DFT results

According to r2SCAN, rhombohedral Cr₃Cu₂GeS₈ in R3̄m has a Δa/a (%) per 1% ΔV/V of 0.35 and a Δc/c (%) per 1% ΔV/V of 0.30.
At the r2SCAN level, monoclinic AlCuSeS in Cc shows an rms displacement u_rms of Se along [100] at T = 298 K of 0.089 angstrom, an rms vibrational amplitude of Se in the b direction at 298 K of 0.091 angstrom, a Se c-axis RMS displacement at 298 K of 0.095 angstrom, an rms displacement u_rms of S along [100] at T = 298 K of 0.090 angstrom, an rms vibrational amplitude of S in the b direction at 298 K of 0.092 angstrom and a S c-axis RMS displacement at 298 K of 0.087 angstrom.
According to r2SCAN+rVV10, monoclinic Sc₂CaTe₄ in P2/m (evaluated at temperature T = 300 K) has a phonon frequency below which 50% of the heat is carried for a grain size of 100 nm of 61 1/cm and a phonon frequency below which 90% of the heat is carried for a grain size of 100 nm of 125 1/cm.
At the r2SCAN level, CuAuGa2O4 in P-6m2 (at 300 K) shows a 50% thermal conductivity accumulation frequency of 66 1/cm and a 90% thermal conductivity accumulation frequency of 205 1/cm.
At the r2SCAN level, MgGeAs2 in I-42d shows an electronic band gap at 300 K from the r2SCAN meta-GGA of 1.04 eV.
At the r2SCAN level, MgHfIrAl in F-43m (at 600 K) shows a phonon frequency below which 50% of the heat is carried for a grain size of 100 nm of 71 1/cm and a phonon frequency below which 90% of the heat is carried for a grain size of 100 nm of 130 1/cm.
According to r2SCAN+rVV10, rhombohedral CuGaTe₂ (copper gallium telluride) in R3m (remark: without LO-TO splitting) has an ω_max(Γ) of 238 1/cm.
At the HSE06+SOC level, positive charge carriers (holes) in trigonal Sn₂ZrBa₃O₉ in P3̄m1 shows a Seebeck coefficient (1e+18 cm⁻³ doping, 900 K) of 833 μV/K, a Seebeck coefficient (1e+19 cm⁻³ doping, 900 K) of 634 μV/K, a Seebeck coefficient (1e+20 cm⁻³ doping, 900 K) of 436 μV/K and a Seebeck coefficient (1e+21 cm⁻³ doping, 900 K) of 238 μV/K.
According to r2SCAN+rVV10, Ag2HgSnTeS3 in Cm (remark: may be too low, without LO-TO splitting) has a frequency of the highest phonon mode of 343 1/cm.
At the r2SCAN level, rhombohedral ScKO₂ in R3̄m (evaluated at temperature T = 300 K) shows a phonon frequency below which 50% of the heat is carried for a grain size of 100 nm of 143 1/cm and a phonon frequency below which 90% of the heat is carried for a grain size of 100 nm of 320 1/cm.
According to r2SCAN, BaSr4Au2O8 in I4/mmm (at 300 K) has a phonon frequency below which 50% of the heat is carried for a grain size of 100 nm of 65 1/cm and a phonon frequency below which 90% of the heat is carried for a grain size of 100 nm of 257 1/cm.
According to HSE06+SOC, positive charge carriers (holes) in tetragonal Ti₂Sr₃O₅F₄ in I4/mmm has a Seebeck coefficient (1e+18 cm⁻³ doping, 300 K) of 591 μV/K, a Seebeck coefficient (1e+19 cm⁻³ doping, 300 K) of 393 μV/K, a Seebeck coefficient (1e+20 cm⁻³ doping, 300 K) of 203 μV/K and a Seebeck coefficient (1e+21 cm⁻³ doping, 300 K) of 50 μV/K.
According to r2SCAN+rVV10, tetragonal TiCu₂Cs₂Se₄ in P4₂/mcm has a Cs phonon band center of 63 1/cm, a Cu phonon band center of 122 1/cm, a Ti phonon band center of 288 1/cm and a Se phonon band center of 144 1/cm.
According to r2SCAN, monoclinic In₂BaO₄ in P2₁/m has a frequency of the highest phonon mode of 574 1/cm, an ω_LO,max at Γ of 550 1/cm, an arithmetic mean of the phonon frequencies of 283 1/cm, a Debye temperature from the mean phonon frequency of 543 K, a widest phononic band gap of 0 1/cm and a ZPE of 52.7 meV atom⁻¹.
At the r2SCAN level, AgAlCr4Se8 in F-43m shows an Ag phonon band center of 99 1/cm, an Al phonon band center of 281 1/cm, a Cr phonon band center of 222 1/cm and a Se phonon band center of 159 1/cm.
According to r2SCAN+rVV10 and r2SCAN, cubic Cd₇MgTe₈ in F4̄3m has a position of the strongest Raman peak of 141 1/cm, a percentage contribution of the strongest mode to the total integrated Raman intensity of 49, a scattering efficiency of the strongest Raman-active phonon of 92 ×10⁻⁹ per cm per sr, a Raman efficiency summed over all modes of 190 ×10⁻⁹ per cm per sr and an average electronic dielectric constant of 7.08.